Crystal & Space group & Method & Computed bandgap energy [eV] \\
\hline
AgCuHgSiSe4 & I-4, no. 82 & optPBE-vdW & 0.00 \\